Simulation summary

## ScZr6N8 (100) surface in #225
PET-MAD, on structures that it relaxed and DFT didn't results
remark: on the ScZr2N4 side of (100), O next to Zr, H to N
co-adsorption energy of neighbouring H2O fragments from a machine-learning interatomic potential at its own optimised geometries: -2.33 eV

## RhCu3 in I4/mmm, (112) surface
PET-MAD, on structures that it relaxed and DFT didn't results
remark: on (112), next to Cu and Rh
co-adsorption energy of neighbouring H2O fragments from a machine-learning interatomic potential at its own optimised geometries: -0.67 eV

## Zr3Ru4In (11-20) surface in #166
PET-MAD, on structures that it relaxed and DFT didn't results
remark: on (11−20), next to Ru and Zr
co-adsorption energy of neighbouring H2O fragments from a machine-learning interatomic potential at its own optimised geometries: -2.05 eV

## Ti4TaIr (010) surface in #12
PET-MAD, on structures that it relaxed and DFT didn't results
remark: on (010), next to Ti
co-adsorption energy of neighbouring H2O fragments from a machine-learning interatomic potential at its own optimised geometries: -3.26 eV

## TiMnB3 (131) surface in #63
PET-MAD, on structures that it relaxed and DFT didn't results
remark: on (131), O next to B, Mn and Ti, H to B and Ti
co-adsorption energy of neighbouring H2O fragments from a machine-learning interatomic potential at its own optimised geometries: -2.15 eV

## Fe2Ni5Ga (110) surface in #69
PET-MAD, on structures that it relaxed and DFT didn't results
remark: on (110), O next to Fe, H to Ni
co-adsorption energy of neighbouring H2O fragments from a machine-learning interatomic potential at its own optimised geometries: -1.00 eV